Simulation summary

Q: What does ωB97M-V//ωB97X-D3(BJ) give for gaseous O2 (name: oxygen)?
A: The change in the cation's energy on relaxing from the neutral's geometry is -0.47 eV.

Q: What does PBEsol on HSE06 geometries give for a complex of Sn incorporated on the Ga sublattice and N incorporated on the O sublattice in ZnGaInO₄ (P2/m) (Ga and Zn ordered in rows, charge +1, spin 1/2, on the O site with 2 Ga and 2 Zn at a mean 2.03 Å, about C1 symmetry, nucleus: Ga with 4 O at 1.86 to 2.23 Å and 1 N at 1.92 Å, 1.92 Å from the atom with the most spin)?
A: The quadrupole coupling eQVzz/h of ⁶⁹Ga is 16.6 MHz and the net spin on the atom (in its Voronoi cell) is -0.006 electrons.

Q: What does HSE06 give for monoclinic (P21/c) HfO2 with Ce on 6.25% of the cation sites, with the dopants filling adjacent cation planes in turn, normal to the polar phase's b axis (stress-free, Hf30Ce2O64 cell) (remark: not checked against measurements)?
A: The mean optical permittivity is 4.33.

Q: What does DD-RSH-CAM give for Cu incorporated on the B sublattice in zinc-blende BP (remark: this method missed its lab check on levels)?
A: The emission width at 300 K (electron capture at charge 0) is 0.26 eV.

Task: estimate the LAK on r2SCAN geometries result for an In atom (with a share of the trapped electrons; neighbours O at 2.15, 2.22, 2.23 and 2.36 Å; nearest metal Zn at 2.52 Å; 2.73 Å from the defect) at an O vacancy holding one H (charge -1; as H on metal; the missing O was bonded to 1 In, 1 Ga and 2 Zn; nearest metals Ga at 1.5 Å, Zn at 1.9 Å, Zn at 2.6 Å, In at 2.7 Å and Ga at 3.6 Å) in amorphous In-Ga-Zn oxide (In:Ga:Zn = 1:3:2) (remark: such values missed their lab check, which had only other elements; a learned potential made the glass; it may ionize in a larger cell; metals trap two of the electrons, and in HSE06 such forms are almost never as stable as charge +1).
Answer: quadrupole coupling C_Q of ¹¹⁵In -279 MHz and field-gradient asymmetry η 0.40

Q: What does harmonic transition-state theory on optB88-vdW//rev-vdW-DF2 give for the reaction SiBrCl3* → SiBrCl2* + Cl* on Si-terminated NbSi2(10-12) (remark: the same calculation in rev-vdW-DF2 missed its lab check on barriers)?
A: The log10 of the forward rate constant in s⁻¹ (200 °C) is 7.6, the log10 of the forward rate constant in s⁻¹ (300 °C) is 8.4, the log10 of the forward rate constant in s⁻¹ (400 °C) is 9.0, the log10 of the backward rate constant in s⁻¹ (300 °C, per site at unit coverages) is -2.0 and the log10 of the reaction probability per collision from the gas (300 °C) is -3.7.

Q: What does r2SCAN+rVV10 give for a Mo atom (in ClMoO2; bonded to 2 O and Cl, and to 2 Si and Ti of the surface) of reacted MoO2Cl2 (split into ClMoO2 (on Si and Ti) and Cl (on Ti)) on pristine C54 TiSi₂(001) (coverage 0.64 per nm²) (remark: the thin slab distorts; the surface is metastable, as it has a lower form; other products may be lower)?
A: The shortest bond length Mo-O is 1.85 Å, the longest bond length Mo-O is 1.97 Å, the bond length Mo-Cl is 2.42 Å, the shortest bond length Mo-Si (to the surface) is 2.34 Å, the longest bond length Mo-Si (to the surface) is 2.54 Å and the bond length Mo-Ti (to the surface) is 3.13 Å.

Q: What does RPBE + dilute-defect thermodynamics with r2SCAN vibrations give for an Y-on-Al antisite defect in YAl₂ (Fd-3m) (remark: not checked against measurements)?
A: The log10 of the equilibrium concentration per lattice site at 400 °C (stoichiometric crystal) is -11.0, the log10 of the equilibrium concentration per lattice site at 400 °C (0.2 at.% excess Al) is -19.1 and the log10 of the equilibrium concentration per lattice site at 400 °C (0.2 at.% excess Y) is -2.7.

Q: What does PBEsol give for the band of the symmetric Si-H stretch of SiH2 bonded to Ge and Si (one mode per cell) at the reacting site after the step Si2H6(g) → Si2H5* + H* (at neighbouring atoms of two dimers in one row (bare Ge and bare Ge)) on clean Ge(001)-2×1 (2.6 nm² cell) (remark: the product may have lower forms)?
A: The mean length of the stretching bonds is 1.502 Å.

Q: What does transition-state theory on rev-vdW-DF2//r2SCAN+rVV10 give for the reaction [C2H3O2]* + Mo(MeCp)(CO)2(NO) → [C2H3O2]Mo(MeCp)(CO)(NO)* + CO (Mo(MeCp)(CO)2(NO) = dicarbonyl(methylcyclopentadienyl)(nitrosyl)molybdenum) at a full inhibitor layer of acetic acid (bound by AcOH + OH* → C2H3O2* + H2O; 5.4 per nm²) on OH-terminated amorphous Al₂O₃ (7.2 OH nm⁻²) (1.11 nm² cell, gas at 10 Pa) (remark: not checked against measurements; from a constrained structure, not a true saddle; one patch of a glass that a learned potential made; the reference layer relaxed to a lower form; the slab has a lower form; with estimated vibrations)?
A: The log10 of the net rate per site in s⁻¹, ignoring competing reactions (150 °C) is -15.5, the log10 of the net rate per site in s⁻¹, ignoring competing reactions (250 °C) is -13.0 and the log10 of the net rate per site in s⁻¹, ignoring competing reactions (350 °C) is -11.2.

Q: What does rev-vdW-DF2//r2SCAN+rVV10 give for (cyclopentadienyl)tris(dimethylamido)hafnium adsorbed on a full inhibitor layer of bis(dimethylamino)dimethylsilane (bound by SiMe2(NMe2)2 → SiC6H17N2* + ½ H2; 1.9 per nm²), less one molecule per cell, on bare Ru(0001) (1.57 nm² cell) (remark: not checked against measurements)?
A: The molecular adsorption energy (negative if bound) is -1.47 eV.

Q: What does ωB97X-D3(BJ) give for gaseous MoO2Cl(NMe2)⁻ (doublet, anion of: chloro(dimethylamido)dioxomolybdenum)?
A: The Mo-O distance (center to ligand) is 1.715 Å, the Mo-Cl distance is 2.384 Å, the Mo-N distance is 1.989 Å, the Cl-Mo-N angle is 96 degrees, the Cl-Mo-O angle is 113 degrees and the smallest N-Mo-O angle is 108 degrees.

Q: What does r2SCAN+rVV10 give for OH on fluorinated cubic bixbyite Y₂O₃(111) with F_br at 3.1 nm⁻² (coverage 0.52 per nm², intact) (remark: the gap nearly closes, so it's sensitive to the cell and method; a bond of the surface opens)?
A: The shortest bond from adsorbate O to surface Y is 2.31 Å and the largest change in O-H bond length on adsorption is -0.013 Å.

Q: What does r2SCAN+rVV10 give for a pseudomorphic Zr film on Nb(100) (1 monolayer)?
A: The work function is 3.50 eV, the shortest distance from the first layer to substrate Nb is 2.90 Å, the Bader charge per atom of the first layer is 0.39 e, the magnitude of the top layer's Hirshfeld spin moment per atom is 0.00 μB and the top layer's d-band centre relative to the Fermi level is 1.51 eV.

Task: estimate the LAK + defect scattering theory result for Ag vacancy in Ag (Fm-3m).
Answer: residual resistivity in the dilute limit 1.65 μΩ cm per at.%

Q: What does r2SCAN+rVV10 give for tetragonal (P42/nmc) HfO₂ co-doped with 6.25 at.% Al and 6.25 at.% Nb (cation basis) (clamped to the polar phase's (001) plane at +2% biaxial strain, in its own lowest orientation, one quasi-random Hf28Al2Nb2O64 cell) (remark: the tetragonal cell is distorted, and is tetragonal only on average)?
A: The mean Born effective charge of Al is 3.24 e, the mean Born effective charge of Hf is 5.13 e, the mean Born effective charge of Nb is 5.89 e and the mean Born effective charge of O is -2.53 e.

Q: What does r2SCAN+rVV10//rev-vdW-DF2 give for the reaction Al(C2H5)3F* + TiF3* → Al(C2H5)2F* + Ti(C2H5)F3* on Al-terminated Al3Ti(110) (remark: the same calculation in rev-vdW-DF2 missed its lab check; may include the slab's own magnetism; no saddle was found on the path)?
A: The energy of the proposed path's top above the separately adsorbed reactants is 0.17 eV.

Task: estimate the ωB97M-V//ωB97X-D3(BJ) result for the breakup of the free negative ion InCl(NH₂)₂⁻ into In(NH₂)₂ and Cl⁻ fragments (remark: not checked against measurements).
Answer: dissociation energy at 0 K 1.60 eV

Task: estimate the CCSD(T)//ωB97X-D3(BJ) result for gaseous Sn(SiH3)3 (name: tris(silyl)tin) (remark: not checked against measurements).
Answer: vertical ionization energy 7.46 eV, adiabatic ionization energy 6.82 eV, vertical electron affinity 1.81 eV, adiabatic electron affinity 2.61 eV and anion vertical detachment energy 3.38 eV

Q: What does PBEsol give for Sb substituting for Si at the tetragonal WSi₂(110)/Ta-terminated WC-type TaN(0001) coincidence interface (one solute atom per 0.71 nm², matched at 4:9 surface cells, rotated by 0.2°, TaN strained by 3.1% and 2.3%) (remark: the same calculation in r2SCAN missed its lab check; an idealized interface, with no sites tried inside the TaN; the conductor would break within itself first)?
A: The Rice-Wang change in the work of separation per solute atom (negative if embrittling) (solute on the TaN fracture surface) is -2.75 eV.

Task: estimate the CCSD(T)//ωB97X-D3(BJ) result for the gas-phase DEA reaction PH₂(CF₃) + e⁻ → PH(CF₃)⁻ + H (remark: not checked against measurements).
Answer: thermochemical threshold energy at 0 K 1.43 eV

Q: What does PBEsol give for Mo self-diffusion along the Σ19 (116)[1-10] symmetric tilt grain boundary in bcc Mo (remark: the same calculation in r2SCAN missed its lab check)?
A: The migration barrier of the Mo vacancy (along [1-10]) is 0.56 eV, the migration barrier of the Mo vacancy (along [33-1]) is 2.09 eV and the migration barrier of the Mo self-interstitial (along [1-10]) is 0.77 eV.

Task: estimate the scalar-relativistic PBE0 result for the Sb + Hg system (two neutral atoms in free space) (lowest electronic state found, head-on collision, by centre-of-mass energy) (remark: not checked against measurements).
Answer: distance of closest approach (at 1000 eV) 0.772 Å and distance of closest approach (at 3000 eV) 0.568 Å

Q: What does r2SCAN give for (01-12) cleavage of SiC (P6₃mc) (4H polytype, a cut that shares one atomic plane's atoms between the two sides, with C outermost on both sides) (remark: this cut was chosen for its relaxed work, and a flat one may break fewer bonds; on a k-mesh that may miss the band edges)?
A: The calculated band gap (at a rigid opening of 0.15 Å) is 2.51 eV, the calculated band gap (at a rigid opening of 0.3 Å) is 2.18 eV, the calculated band gap (at a rigid opening of 0.45 Å) is 1.60 eV, the calculated band gap (at a rigid opening of 0.6 Å) is 1.00 eV, the calculated band gap (at a rigid opening of 0.68 Å) is 0.69 eV and the calculated band gap (at a rigid opening of 0.8 Å) is 0.23 eV.

Q: What does harmonic transition-state theory on rev-vdW-DF2 give for the elementary step SiH₄(ads) + Br(ads) → SiH₃(ads) + HBr(ads) on tetragonal MoSi₂(112) with Si termination (remark: this method missed its lab check on barriers)?
A: The log10 of the forward rate constant in s⁻¹ (200 °C, per site at unit coverages) is -2.0, the log10 of the forward rate constant in s⁻¹ (300 °C, per site at unit coverages) is 0.3, the log10 of the forward rate constant in s⁻¹ (400 °C, per site at unit coverages) is 1.9 and the log10 of the backward rate constant in s⁻¹ (300 °C, per site at unit coverages) is 6.7.

Task: estimate the ωB97M-V/SMD//B3LYP-D4 result for Si(CH₃)₂(NH₂)-NHSiH₃ in water (before any attack on the bond shown by the dash).
Answer: Si-N Wiberg bond order (bond to the leaving group) 0.73, intrinsic atomic orbital charge on the central Si 1.62 e, intrinsic atomic orbital charge on the leaving N -1.20 e, HOMO energy -9.219 eV and LUMO energy (may be a diffuse state) 0.959 eV

Task: estimate the r2SCAN+rVV10 result for 5 In atoms clustered on an α-cristobalite SiO₂(101) surface having 4.9 single surface hydroxyls (one OH per Si) per nm² (unreacted with the surface) (remark: this method missed its lab check; the flat form isn't level).
Answer: energy of the heaped or upright form less the flat-lying form -0.07 eV

Task: estimate the rev-vdW-DF2 result for the reaction SiCl₃N(CH₃)₂* → N(CH₃)₂* + SiCl₃* on Si-terminated MnP-type RhSi(011) (axes b < a < c) (remark: further bonds break past the saddle).
Answer: N-Si distance in the transition state (breaking bond) 1.91 Å, magnitude of the transition state's imaginary frequency (rigid slab) 85 cm-1, net Bader charge on the adsorbate in the transition state -0.31 e and zero-point correction to the forward barrier -0.02 eV

Q: What does RPBE//rev-vdW-DF2 give for H loss from cyclo[CH₂CH₂CH₂CH₂CH₂CH]* to the surface, giving cyclo[CH₂CH₂CH₂CH₂CHCH]* + H*, on Ni(111) (remark: not checked against measurements)?
A: The reaction energy (each species adsorbed separately) is -0.11 eV.

Task: estimate the transition-state theory on RPBE//r2SCAN+rVV10 result for the reaction Sn (second layer) + Si (top layer) → Sn (top layer) + Si (second layer) (direct exchange between the top two layers; the two bonded atoms swap places directly, with no adatom or vacancy to help) on clean strained Si(001)-(2×1), ε∥ = −3.0% (2.22 nm² cell) (remark: not checked against measurements).
Answer: log10 of the rate constant of crossing the barrier in s⁻¹ (400 °C) 6.4, log10 of the rate constant of crossing the barrier in s⁻¹ (600 °C) 8.0, log10 of the rate constant of crossing the barrier in s⁻¹ (800 °C) 8.9 and log10 of the rate constant of crossing the barrier in s⁻¹ (1000 °C) 9.6

Q: What does harmonic transition-state theory on optB88-vdW//rev-vdW-DF2 give for the reaction Ta(CH3OH)(CH3O)2(NH)* → Ta(CH3O)2(NH)* + CH3OH* on N-terminated ε-TaN(10-11) (remark: the same calculation in rev-vdW-DF2 missed its lab check on barriers)?
A: The log10 of the forward rate constant in s⁻¹ (200 °C) is 8.9, the log10 of the forward rate constant in s⁻¹ (300 °C) is 9.9, the log10 of the forward rate constant in s⁻¹ (400 °C) is 10.5 and the log10 of the backward rate constant in s⁻¹ (300 °C, per site at unit coverages) is 2.7.

Q: What does r2SCAN+rVV10//rev-vdW-DF2 give for cyclo[CH(SiH₂)CHCHCHCH]* -> (Cp)* + SiH₂* on Ni/Si-terminated NiSi(111) (remark: the same calculation in rev-vdW-DF2 missed its lab check; further bonds break past the saddle)?
A: The activation barrier from the adsorbed reactant is 0.41 eV.